At the Boltzmann equation in r2SCAN, with O's mass set to 32 level, CaCl2-type PtO₂ (temperature: 300, mass of: O, mass: 32.0) shows a r2SCAN Boltzmann-transport lattice thermal conductivity κ_lat at 300 K, averaged over x, y and z, with the mass of one element artificially changed of 67.77 W/m-K, a lattice thermal conductivity along the most conductive direction at 300 K (BTE, r2SCAN, atomic mass of one element changed) of 98.51 W/m-K, a minimum over directions of the lattice thermal conductivity κ_l at 300 K from r2SCAN Boltzmann transport with mass substitution on one element of 51.33 W/m-K, a r2SCAN-BTE phonon thermal conductivity anisotropy factor (highest/lowest direction) at 300 K after changing the atomic mass of one element of 1.92, an isotopically pure average lattice thermal conductivity at 300 K (r2SCAN, BTE, one element's mass changed) of 68.67 W/m-K and an average frequency-normalised phonon broadening at 300 K from Boltzmann transport in r2SCAN with a modified mass for one element of 0.3 %.
At the Boltzmann equation in r2SCAN, with Pr's mass set to 227 level, PrSmO2Te (space group P4/nmm) (temperature: 300, mass of: Pr, mass: 227.0) shows a r2SCAN Boltzmann-transport lattice thermal conductivity κ_lat at 300 K, averaged over x, y and z, with the mass of one element artificially changed of 5.63 W/m-K, a lattice thermal conductivity along the most conductive direction at 300 K (BTE, r2SCAN, atomic mass of one element changed) of 7.49 W/m-K, a minimum over directions of the lattice thermal conductivity κ_l at 300 K from r2SCAN Boltzmann transport with mass substitution on one element of 1.93 W/m-K, a r2SCAN-BTE phonon thermal conductivity anisotropy factor (highest/lowest direction) at 300 K after changing the atomic mass of one element of 3.88, an isotopically pure average lattice thermal conductivity at 300 K (r2SCAN, BTE, one element's mass changed) of 5.73 W/m-K and an average frequency-normalised phonon broadening at 300 K from Boltzmann transport in r2SCAN with a modified mass for one element of 1.4 %.